First-principles data

Within DFT (r2SCAN), BGaP$_2$ (space group No. 115) (at 8 gigapascals) is found to have an a-axis lattice constant of 3.414 Å, a unit-cell edge length c of 5.058 Å, a density of 4.014 g/cm³, an avg. NN distance r$_{NN}$ of 2.070 Å, a minimum first-shell coordination distance d$_{min}$ of P of 2.009 Å and a distance from P to its farthest first-shell neighbor of 2.252 Å.
N$_2$SiZn (space group No. 166) (at 2 gigapascals) was studied in DFT (PBEsol), where its a-axis lattice constant equals 2.814 Å, its unit-cell edge length c equals 14.86 Å, its density equals 5.940 g/cm³, its avg. NN distance r$_{NN}$ equals 1.982 Å, its minimum first-shell coordination distance d$_{min}$ of N equals 1.912 Å and its distance from N to its farthest first-shell neighbor equals 1.912 Å.
MgO$_4$Sc$_2$ (space group No. 160) was studied in DFT (r2SCAN), where its a-axis lattice constant equals 3.388 Å, its unit-cell edge length c equals 25.66 Å, its density equals 3.482 g/cm³ and its avg. NN distance r$_{NN}$ equals 2.017 Å.
MoTa$_2$ (space group No. 129) was studied in DFT (r2SCAN), where its a-axis lattice constant equals 3.227 Å, its unit-cell edge length c equals 9.870 Å, its density equals 14.80 g/cm³ and its avg. NN distance r$_{NN}$ equals 2.795 Å.